## Ag₂HgF₄ (space group Pbam)
r2SCAN+rVV10 results
formation energy from the elements: -1.34 eV/atom

## Al2WO6 (space group P-31m)
r2SCAN+rVV10 results
formation energy from the elements: -2.89 eV/atom

## vacancy-ordered double perovskite Cs₂PdBr₆
rev-vdW-DF2 results
formation energy from the elements: -1.07 eV/atom

## Ra5Ba3Te8I8 (space group Cm)
r2SCAN+rVV10 results
formation energy from the elements: -1.74 eV/atom

## ZrReSi (space group P6̄2m)
r2SCAN results
formation energy from the elements: -0.83 eV/atom

## RuIrB4 (space group Pmm2)
r2SCAN results
formation energy from the elements: -0.20 eV/atom

## Ba₂(NO₃)(OH)₃ (space group P6̄2m)
r2SCAN results
formation energy from the elements: -1.67 eV/atom

## HgZn (space group P4/mmm)
r2SCAN results
formation energy from the elements: 0.16 eV/atom

## AgPbBr3 (space group R3c)
r2SCAN+rVV10 results
formation energy from the elements: -0.77 eV/atom

## ZnNi₂MnO₆ (space group R3)
r2SCAN+U results
formation energy from the elements: -1.38 eV/atom

## ordered Rb₀.₅Na₀.₅NbO₃ (space group Amm2)
r2SCAN results
formation energy from the elements: -2.70 eV/atom

## LaTh₃ (space group Pm3̄m)
r2SCAN+rVV10 results
formation energy from the elements: 0.04 eV/atom